ωB97M-V without VV10//ωB97X-D3(BJ) predicts that gaseous ZrCl(NH2) (name: amidochlorozirconium) (remark: a ground state's spin is unsure) has a μ of 3.17 D. scalar-relativistic r2SCAN predicts that a pair of neutral Co and Lu atoms in vacuum (lowest state identified, negative values mean the lutetium end is negative) has a dipole moment at a separation of 0.3 Å of -1.31 D, a dipole moment at a separation of 0.35 Å of 0.41 D, a dipole moment at a separation of 0.4 Å of -0.62 D, a dipole moment at a separation of 0.45 Å of -0.17 D, a dipole moment at a separation of 0.5 Å of 0.04 D and a dipole moment at a separation of 0.6 Å of 0.40 D. rev-vdW-DF2 predicts that gaseous Pb2Br4, the dimer of PbBr2 (from the crystal with space group Pnma, 4 formula units per primitive cell) has a dipole moment μ of 3.95 D and a lowest harmonic vibrational frequency of 29 cm⁻¹. PBE0-D3(BJ) gives gaseous Al(CH3CH(CH2)CH3)2(MeCp) a dipole moment μ of 1.12 D, a HOMO energy of -5.86 eV, a calculated HOMO-LUMO gap (E_LUMO − E_HOMO) of 5.55 eV, a ZPE of 929.4 kJ/mol and a molar entropy in the standard state at 298 K of 586 J/(mol K). ωB97M-V without VV10//ωB97X-D3(BJ) gives gaseous ZnCl(OCH2CF3) (name: chloro(2,2,2-trifluoroethoxo)zinc) a μ of 1.99 D. PBE0-D3(BJ) predicts that gaseous [Ge(NEtMe)2]2 has an electric dipole moment of 0.75 D, a HOMO level of -5.49 eV, a calculated frontier orbital energy gap of 5.22 eV, a zero-point vibrational energy of 1167.8 kJ/mol, a molar entropy under standard conditions of pressure, 298 K of 714 J/(mol K) and a harmonic wavenumber of the most intense infrared absorption of 2968 cm⁻¹. PBE0-D3(BJ) predicts that gaseous SiH2Cl2 has a dipole moment μ of 1.18 D, a HOMO energy of -9.12 eV, a calculated HOMO-LUMO gap (E_LUMO − E_HOMO) of 8.76 eV, a ZPE of 53.5 kJ/mol and a molar entropy in the standard state at 298 K of 287 J/(mol K). PBE0-D3(BJ) gives gaseous SbCl3(thf) (thf: tetrahydrofuran) an electric dipole moment of 5.06 D, a HOMO level of -7.98 eV, a calculated frontier orbital energy gap of 6.30 eV, a zero-point vibrational energy of 321.0 kJ/mol, a molar entropy under standard conditions of pressure, 298 K of 481 J/(mol K) and a harmonic wavenumber of the most intense infrared absorption of 337 cm⁻¹. ωB97M-V without VV10//ωB97X-D3(BJ) predicts that gaseous ReI (name: rhenium monoiodide) (remark: a ground state's spin is unsure) has a μ of 2.10 D. PBE0-D3(BJ) gives gaseous Zr(NMe2)3(hfac) (hfac: hexafluoroacetylacetonato) an electric dipole moment of 1.31 D, a HOMO level of -6.12 eV, a calculated frontier orbital energy gap of 3.35 eV, a zero-point vibrational energy of 817.7 kJ/mol, a molar entropy under standard conditions of pressure, 298 K of 774 J/(mol K) and a harmonic wavenumber of the most intense infrared absorption of 1240 cm⁻¹. PBE0-D3(BJ) predicts that gaseous [ZnI2]2 has an electric dipole moment of 0.02 D, a HOMO level of -7.55 eV, a calculated frontier orbital energy gap of 5.36 eV, a zero-point vibrational energy of 8.6 kJ/mol, a molar entropy under standard conditions of pressure, 298 K of 480 J/(mol K) and a harmonic wavenumber of the most intense infrared absorption of 272 cm⁻¹. ωB97M-V without VV10//ωB97X-D3(BJ) predicts that gaseous Zn(OSiMe3)2 (name: bis(trimethylsiloxo)zinc) has a μ of 0.97 D.